Calculated properties

- silver aluminum telluride (space group P-4m2): at 0 K, r2SCAN maximum r$_{ij}$^S 3.23 pm/V, maximum clamped electro-optic figure of merit n³r 67.5 pm/V, best-direction ratio of clamped n³r to the dielectric constant along the field 7.10 pm/V
- TaWTe$_{4}$ (space group Pmn2$_{1}$): DFT-r2SCAN solar absorptivity of a planar surface 59 %, −ε′/ε″ (633 nm) 0.00, reflectance (633 nm) 38 %, luminous transmittance in daylight (10 nm film) 41 %